DFT results

crystal  method  remark  core-level Ti 2p3/2 binding energy (interior line, in the bulk, from the Fermi level, calibrated to one measured line) [eV]
bare TiN (100) substrate  PBEsol ΔSCF on r2SCAN+rVV10 geometries  its lab check passed, but had no case like this; its calibration, in a metal, may not carry over  454.76